Calculated properties

We ran rev-vdW-DF2 on *CH2C → *CHC + *H on the Si/Ti-terminated Ti5Si3(0001) facet (remark: not checked against measurements; the program warned about an electronic state; an adsorbed atom has sunk below the surface) and found that its ΔE of reaction with adsorbates at infinite separation is -1.54 eV.

When the reaction 1/2 H2(g) → H(surface) on Si(110), with one H on each top Si atom, after adsorbing 9.6 H per nm² (1.25 nm² cell) is calculated with r2SCAN+rVV10 (remark: this method missed its lab check on metals; a rebuilt layer, which a real surface needn't reach), the mean reaction energy between zero coverage and this coverage is 0.05 eV and the coverage-averaged reaction energy, 6.4 nm⁻² → this coverage is 0.02 eV.

When one impact of a neutral 15 eV Ar atom on pristine TiN(100) (launched straight down at a 0 K slab, toward a spot 0.1 Å from the middle of the widest space between top atoms, on a line 1.40 Å from one top N and 1.58 Å from a second, depths counted down from the highest host atom, negative values lying above it) is calculated with r2SCAN molecular dynamics (remark: one trajectory, not a mean), the projectile depth at 1.3 fs is -3.84 angstrom, the projectile depth at 8.9 fs is -3.19 angstrom, the projectile depth at 16.6 fs is -2.54 angstrom, the projectile depth at 24.4 fs is -1.89 angstrom, the projectile depth at 33.4 fs is -1.26 angstrom and the projectile depth at 38.3 fs is -1.02 angstrom.

When the complex formed by a S vacancy defect and a C substitutional on S (Vac_S–C_S) in 2H-tungsten disulphide (2H polytype, at the measured lattice, charge 0, C3v symmetry, atom: the defect's C, with 3 W as neighbours) is calculated with r2SCAN, the single-atom spring constant k_max along the stiffest direction with all other atoms clamped is 26.3 eV/Å², the on-site force constant along the intermediate principal axis (all other atoms fixed) is 26.1 eV/Å² and the minimum principal value of the onsite force-constant tensor Φ_ii (all other atoms clamped) is 12.2 eV/Å².

When the gas-phase ligand exchange SiH2ClCH2CH3 + Zn(C2H5)2 → SiH2(CH2CH3)2 + Zn(C2H5)Cl is calculated with PBE0-D3(BJ)//ωB97X-D3(BJ) (remark: not checked against measurements), the ΔH_r(T = 298 K) is -68.8 kJ mol⁻¹.

When NH3(ads) → NH2(ads) + H(ads) on the Ir(100) surface is calculated with RPBE//rev-vdW-DF2 (remark: not checked against measurements), the ΔE of reaction with adsorbates at infinite separation is -0.19 eV.

We ran PBE0-D3(BJ)//ωB97X-D3(BJ) on the product complex of the gas-phase reaction HfCp2Cl2 + Si(OSiH3)3 → HfCp2Cl + SiCl(OSiH3)3 (doublet; second reactant: a molecular model of an E′ centre, which is a threefold Si with an unpaired electron; surface modeled: silica) (remark: not checked against measurements; strong spin-orbit coupling is left out) and found that its relative enthalpy at 298 K (vs. separated reactants) is -77.5 kJ mol⁻¹.

We ran r2SCAN on a Ga atom (with a share of the trapped electrons; neighbours O at 1.86, 1.88 and 1.92 Å; nearest metal Ga at 2.59 Å; 1.59 Å from the defect) at an O vacancy (charge 0; the missing O was bonded to 3 Ga; nearest metals Ga at 1.4 Å, Ga at 1.6 Å, Ga at 2.8 Å, Ga at 3.2 Å and Ga at 3.4 Å) in a-InGaO (In:Ga = 1:5) (remark: not checked against measurements; a learned potential made the glass; with the core hole its sign may differ) and found that its initial-state ΔBE(Ga 1s) vs. the Ga mean in the defect-free film is -0.07 eV and its Ga 1s BE shift (initial state only, same atom, defective minus pristine) is -0.05 eV.

When a Zn atom (bonded to 4 O; to 5 O without the defect; 2.87 Å from the defect) at an O vacancy with one H 2.9 Å away (charge -1; as H on metal; the missing O was bonded to 1 In and 3 Zn; the metals nearest to the vacant site are Zn at 1.5 Å, Zn at 1.6 Å, Zn at 1.9 Å, In at 2.7 Å and In at 2.9 Å) in amorphous In-Zn oxide (In:Zn = 1:2) is calculated with LAK on r2SCAN geometries (remark: such values missed their lab check; a learned potential made the glass; metals trap two of the electrons, and in HSE06 such forms are almost never as stable as charge +1), the zinc-67 quadrupolar coupling C_Q is -18.8 MHz.

When the reaction Ti-O + H2S → Ti-SH + H-O of one molecule with one Ti-O bond in TiO2 in the amorphous state (at one 2.08 Å bond selected for low transition-state and product energies, attacked Ti coordinated by 5 O, leaving O by 2 Ti, Ti–O–Ti angle 143°) is calculated with PBE0-D3(BJ) on r2SCAN+rVV10 geometries (remark: not checked against measurements; a learned potential made the glass; other bonds change too; the search is unsure in glasses with a metal; includes a lasting rearrangement of the glass), the encounter complex energy relative to the infinitely separated molecule and glass is 0.17 eV.

When gaseous GeMe3(CH2tBu) (name: trimethyl(neopentyl)germane) is calculated with binary-encounter-Bethe (BEB) theory on Hartree-Fock orbitals with an ωB97M-V threshold (remark: this method missed its lab check), the maximum total ionisation cross section by electron impact is 25.4 Å².

When gaseous MoOCl(NEtMe) (name: chloro(ethylmethylamido)oxomolybdenum) is calculated with CCSD(T)//ωB97X-D3(BJ) (remark: not checked against measurements; a ground state's spin is unsure), the IP_vert is 7.68 eV, the AIE is 7.21 eV, the EA_vert is 1.18 eV and the adiabatic EA is 1.37 eV.

When HBr-adsorbed β-Si3N4(10-10) (4.5 molecules/nm², initially bare) (1.32 nm² surface cell) is calculated with rev-vdW-DF2//r2SCAN+rVV10 (remark: a rebuilt layer, which a real surface needn't reach), the modification-induced vacuum level shift, measured against the potential deep inside the slab is -0.52 eV.

When a Pd substitutional on Ga (Pd_Ga) in wurtzite gallium(III) nitride in P6_3mc, No. 186 (charge -1, spin 1, about Cs symmetry, nucleus: N with 3 Ga at 1.90 to 1.91 Å and 1 Pd at 2.14 Å, 2.14 Å from the atom with the most spin) is calculated with DD-PBE0 on HSE06 geometries, the isotropic part of the nitrogen-14 hyperfine tensor is 16.1 MHz, the nitrogen-14 anisotropic hyperfine parameter (A∥ − a)/2 is 5.26 MHz, the e²Qq/h (¹⁴N) is 0.44 MHz and the Voronoi atomic spin population ρ is 0.225 electrons.

When the band of the symmetric C-H stretch of CH3 bonded to N (mixed with the symmetric C-H stretch of CH2 bonded to N and Ru; one mode per cell) at the reacting site after the step NMe2* → MeN=CH2* + H* (earlier: NMe2 is adsorbed alone) on bare Ru(0001) (1.0 nm² cell) is calculated with rev-vdW-DF2 (remark: not checked against measurements; the product may have lower forms), the out-of-plane IR intensity per cell is 0.7 km/mol.

We ran HSE06 (partly with r2SCAN force constants) + T-matrix and Boltzmann transport on a Fe substitutional on Si (Fe_Si) in 4H-carborundum (4H polytype, hexagonal silicon site, q = +2, 2 unpaired spins, without phonon-carrier scattering, defect density 1e20 cm⁻³) (remark: the same calculation in r2SCAN missed its lab check on dopants that give free carriers; the defect's scattering is probably a little low; leaves out scattering by the defect's spin or reorientation; from a small supercell, whose images affect the defect strongly) and found that its average phonon-defect scattering rate at 2 THz due to force-constant changes only is 0.17 ns⁻¹, its average phonon-defect scattering rate at 3 THz due to force-constant changes only is 0.84 ns⁻¹, its average phonon-defect scattering rate at 4 THz due to force-constant changes only is 2.6 ns⁻¹, its average phonon-defect scattering rate at 6 THz due to force-constant changes only is 14 ns⁻¹, its average phonon-defect scattering rate at 8 THz due to force-constant changes only is 80 ns⁻¹ and its average phonon-defect scattering rate at 12 THz due to force-constant changes only is 75 ns⁻¹.

When cubic scandium trialuminide in Pm-3m, No. 221 (L1_2, 8 GPa constant pressure, tensile load along [111], other stress components relaxed, stress and strain referenced to the state under pressure) is calculated with r2SCAN, the enthalpy per atom at 1% tensile strain relative to zero strain is 1.2 meV atom⁻¹, the enthalpy per atom at 2.5% tensile strain relative to zero strain is 7.4 meV atom⁻¹, the enthalpy per atom at 5% tensile strain relative to zero strain is 27.9 meV atom⁻¹, the enthalpy per atom at 7.5% tensile strain relative to zero strain is 58.9 meV atom⁻¹, the enthalpy per atom at 10% tensile strain relative to zero strain is 98.6 meV atom⁻¹ and the enthalpy per atom at 12.5% tensile strain relative to zero strain is 145.5 meV atom⁻¹.

When one impact of a neutral 25 eV Ar atom on initially bare monoclinic HfO2(-111), after adding 5.3 HF per nm² (normal incidence, impact line 1.68 Å from a H atom 0.8 Å below the top and 1.51 Å from an O atom 1.7 Å below the top, slab at 0 K) is calculated with r2SCAN molecular dynamics (remark: not checked against measurements; one trajectory, not a mean), the number of broken bonds remaining in the slab is 0.00.

We ran r2SCAN on an O atom (bonded to 4 In; to 3 In without the defect; 2.20 Å from the defect) at an O vacancy with one H 4.1 Å away (charge +1; as H on metal; the missing O was bonded to 4 In; the metals nearest to the vacant site are In at 2.2 Å, In at 2.3 Å, In at 2.5 Å, In at 2.7 Å and Zn at 2.9 Å) in a-InZnO (In:Zn = 5:1) (remark: such values missed their lab check; a learned potential made the glass; the sign means little, as η is near 1) and found that its ¹⁷O quadrupole coupling constant (C_Q) is -0.66 MHz and its η_Q is 0.94.

We ran r2SCAN on diffusion of interstitial I in cubic platinum dialuminide in Fm-3m, No. 225 (I on a Pt site with the Pt atom pushed out at rest, highest saddle for 3D diffusion, I coordinated by 4 Pt and 4 Al, host Al displaced from lattice sites) and found that its shortest I-Pt interatomic distance is 2.62 angstrom, its shortest I-Al interatomic distance is 3.06 angstrom, its I–vacancy distance (vacancy on the nearest ideal Al site) is 1.55 angstrom and its jump length of I is 1.63 angstrom.

When Si on C's site near the interface of nitrided SiO2 on the polar faces of 4H-SiC (5.8 Å into the 4H-SiC from interface 2, the C face, (000-1), of 4H-SiC against nitrided SiO2, at a site bonded to 4 Si) is calculated with TASK (remark: one site in one model; shallow levels aren't counted), the stable charge state q at E_F = E_V (4H-SiC) is 1 e and the stable charge state at the CBM of 4H-SiC is 0.00 e.

When an O atom (bonded to 3 Ga; 1.82 Å from the defect) at an O vacancy (charge +2; the missing O was bonded to 3 Ga; nearest metals Ga at 1.7 Å, Ga at 2.1 Å, Ga at 2.8 Å, Ga at 3.1 Å and Ga at 3.6 Å) in Ga2O3 in the amorphous state is calculated with HSE06 on r2SCAN geometries (remark: such values missed their lab check; a learned potential made the glass; includes a lasting rearrangement of the glass), the ¹⁷O quadrupole coupling constant (C_Q) is 6.95 MHz.

We ran PBEsol at r2SCAN's lattice on C on As's site next to interstitial H in zinc-blende AlAs in F-43m (charge -2, C2v symmetry, local vibrational mode: the 3rd highest of 14, a bend or wag of H across its bonds to Al and Al) and found that its harmonic mode frequency ω (64-site supercell, Brillouin zone sampled at one point) is 756 1/cm.

When the complex formed by a Si substitutional on Ge and a N substitutional on O (Si_Ge–N_O) in rutile germanium oxide (charge 0, spin 1/2, about C2v symmetry, nucleus: N with 1 Si at 1.89 Å and 2 Ge at 1.93 Å, part of the defect and with the most spin) is calculated with DD-PBE0 on HSE06 geometries, the isotropic part of the nitrogen-14 hyperfine tensor is 33.7 MHz, the nitrogen-14 anisotropic hyperfine parameter (A∥ − a)/2 is 42.2 MHz, the e²Qq/h (¹⁴N) is 3.93 MHz and the Voronoi atomic spin population ρ is 0.894 electrons.